Calculated properties

DFT-PBEsol gives the (110) facet of Ti2TaMn intermetallic (P4/mmm, no. 123) (12.6 Å thin film) a surface energy of 2.4 J/m^2.
DFT-r2SCAN gives the (100) facet of TaPtNiCu intermetallic (I-4m2, no. 119) (5.7 Å thin film) a surface energy of 2.5 J/m^2.
DFT-r2SCAN gives the (010) facet of Ga2AlAsSe3 (Cm, no. 8) (9.7 Å thin film) (remark: doubtful: the cell's symmetry or starting geometry may have kept it from a lower structure) a surface energy of 0.5 J/m^2.
DFT-HSE06 predicts that the (110) facet of LaYGa2 intermetallic (P4/mmm, no. 123) (10.2 Å thin film) (remark: doubtful: it includes the strain energy of another functional's geometry) has a surface energy of 1.0 J/m^2.
DFT-HSE06 predicts that the (010) surface of Ga4P3Sb (Cm) (7.9 Å film) has a surface energy of 0.7 J/m^2.
PET-MAD-S 1.6 (machine-learned potential) predicts that the (10-10) surface of CaCu2Ge (P63/mmc) (10.7 Å film) has a surface energy of 1.4 J/m^2.
HISS predicts that the (100) facet of CoPdNi2 intermetallic (I-4m2, no. 119) (7.1 Å thin film) (remark: doubtful: it includes the strain energy of another functional's geometry) has a surface energy of 1.1 J/m^2.
vdW-DF-C09 predicts that the (100) surface of ZrIr2In (I4/mmm) (8.6 Å film) (remark: doubtful: it includes the strain energy of another functional's geometry) has a surface energy of 2.4 J/m^2.
DFT-PBEsol gives the (0001) facet of manganese gallium silicide Mn2Ga2Si (P-3m1, no. 164) (14.9 Å thin film) a surface energy of 1.8 J/m^2.
SG4 predicts that the (001) surface of SrZnCl4 (I41/a) (14.3 Å film) (remark: doubtful: it includes the strain energy of another functional's geometry) has a surface energy of 0.2 J/m^2.
PET-MAD-S 1.6 (machine-learned potential) predicts that the (100) facet of indium gallium antimonide In2Ga3Sb5 (I-4m2, no. 119) (4.4 Å thin film) has a surface energy of 0.4 J/m^2.
DFT-PBEsol gives the (110) facet of niobium platinum silicide NbPtSi (Pnma, no. 62) (9.8 Å thin film) a surface energy of 2.5 J/m^2.
DFT (LDA) gives the (010) facet of zirconium titanium nitride Zr3Ti2N5 (Immm, no. 71) (4.4 Å thin film) (remark: doubtful: it includes the strain energy of another functional's geometry) a surface energy of 1.8 J/m^2.
rev-vdW-DF2 gives the (11-20) facet of RhPd intermetallic (P3m1, no. 156) (6.8 Å thin film) (remark: doubtful: it includes the strain energy of another functional's geometry) a surface energy of 2.3 J/m^2.
SevenNet-l3i5 (machine-learned potential) predicts that the (110) facet of LaSc2Ni intermetallic (P4/mmm, no. 123) (6.9 Å thin film) has a surface energy of 0.6 J/m^2.
BEEF-vdW predicts that the (11-20) facet of rubidium calcium chloride RbCaCl3 (R3c, no. 161) (11.3 Å thin film) (remark: doubtful: it includes the strain energy of another functional's geometry) has a surface energy of 0.3 J/m^2.
DFT-HSE06 predicts that the (110) surface of Ti2ZnAl (P4/mmm) (3.9 Å film) (remark: doubtful: it includes the strain energy of another functional's geometry) has a surface energy of 1.8 J/m^2.
DFT-r2SCAN gives the (010) facet of PtNiCu3 intermetallic (Imm2, no. 44) (7.0 Å thin film) a surface energy of 1.9 J/m^2.
r2SCAN+rVV10 predicts that the (10-10) facet of Cu4Zn3Al2 intermetallic (P-3m1, no. 164) (14.3 Å thin film) (remark: doubtful: it includes the strain energy of another functional's geometry) has a surface energy of 1.5 J/m^2.
DFT-PBEsol gives the (110) facet of Heusler YAg2In (4.9 Å thin film) a surface energy of 1.1 J/m^2.
EAM (force field) gives the (110) facet of Cu2Al5 intermetallic (I4/mmm, no. 139) (9.9 Å thin film) a surface energy of 1.1 J/m^2.
MACE-MPA-0 (machine-learned potential) predicts that the (101) facet of cadmium oxide CdO (I4/mcm, no. 140) (8.0 Å thin film) has a surface energy of 0.6 J/m^2. Experiment gives CdO (Fm-3m) a mean surface energy of 0.5 J/m² (rough surface enthalpy from heat of dissolution of powder, heat of solution calorimetry).
DFT-r2SCAN gives the (101) facet of Y5Sc4Rh4 intermetallic (I4/m, no. 87) (11.8 Å thin film) a surface energy of 1.1 J/m^2.
r2SCAN+rVV10 predicts that the (100) facet of MgNi6In5 intermetallic (C2/m, no. 12) (6.5 Å thin film) (remark: doubtful: it includes the strain energy of another functional's geometry) has a surface energy of 1.3 J/m^2.
DFT-r2SCAN predicts that the (110) facet of Y8IrZn2 intermetallic (C2/m, no. 12) (9.6 Å thin film) has a surface energy of 1.1 J/m^2.
DFT-HSE06 predicts that the (110) surface of Ca5Au4Ge (P4/mmm) (5.0 Å film) (remark: doubtful: it includes the strain energy of another functional's geometry) has a surface energy of 0.6 J/m^2.
DFT-r2SCAN predicts that the (110) surface of TiMn2Al (Fm-3m) (8.3 Å film) (remark: doubtful) has a surface energy of 1.8 J/m^2.
DFT-r2SCAN predicts that the (110) facet of Zr3NbPd2 intermetallic (P4/mmm, no. 123) (9.5 Å thin film) has a surface energy of 1.7 J/m^2.
r2SCAN+D3(BJ) gives the (11-20) facet of InAl3PAs3 (P3m1, no. 156) (10.1 Å thin film) (remark: doubtful: it includes the strain energy of another functional's geometry) a surface energy of 0.8 J/m^2.
PET-OMAD-S (machine-learned potential) predicts that the (11-20) facet of strontium titanium antimonide SrTiSb2 (R-3m, no. 166) (4.1 Å thin film) has a surface energy of 0.6 J/m^2.
DFT-PBEsol predicts that the (010) surface of SrSiO3 (Pna21) (16.9 Å film) has a surface energy of 0.6 J/m^2.
DFT-HSE06 gives the (110) facet of Ta5W4Pt intermetallic (P4/mmm, no. 123) (6.9 Å thin film) (remark: doubtful: it includes the strain energy of another functional's geometry) a surface energy of 3.1 J/m^2.